DFT results

| compound | space group | case | method | remark | result |
|---|---|---|---|---|---|
| chalcopyrite BeSiN2 | I-42d | interstitial H | r2SCAN, against HSE06's band edges | - | E$_C$ − E$_D$ 1.13 eV; acceptor level position above E$_v$ 3.74 eV; deepest defect energy level (above the VBM or below the CBM, whichever is closer) 1.13 eV; formation energy of interstitial H⁺ with the Fermi level at the valence band maximum -0.46 eV |
| Gd$_2$W$_4$O$_{15}$ | P2$_1$/c | - | r2SCAN | - | B$_0$ 48 GPa |
| LiCaPr5C2Br10 | Cm | - | r2SCAN | 4f moments left out | magnetization M 0.0 μB per atom |
| RbV4O10 | C2/m | (001) surface | r2SCAN | on (001), next to O and V | activation barrier E$_a$ for dissociative adsorption of H$_2$(g) calculated with the r2SCAN functional 1.71 eV; DFT-r2SCAN transition-state energy for bond cleavage in H$_2$ 1.71 eV; dissociative chemisorption energy of H$_2$ with fragments on neighbouring sites at the r²SCAN level 1.08 eV |